When CuCrO4 (copper chromium oxide) (Cmcm, No. 63) is calculated with MACE-MPA-0 (machine-learned potential), the volume is 12.6 Å³/atom.

When Co4Cu (I4/m) is calculated with MEAM (force field), the shear modulus (Hill average) is 71.68 GPa, the Young's modulus (Hill average) is 188.3 GPa, the elastic constant C11 is 277.6 GPa, the elastic constant C12 is 137.3 GPa, the elastic constant C13 is 129.3 GPa and the elastic constant C33 is 196.3 GPa.

We ran r²SCAN+rVV10 on scheelite-type LiScF4 and found that its formation energy is -3.95 eV/atom.

When Ag7Cu3 (P4mm) is calculated with PET-OMAD-S (machine-learned potential), the shear modulus (Hill average) is 37.45 GPa, the Young's modulus (Hill average) is 102.1 GPa, the elastic constant C11 is 172.3 GPa, the elastic constant C12 is 82.91 GPa, the elastic constant C13 is 116.5 GPa and the elastic constant C33 is 140.6 GPa.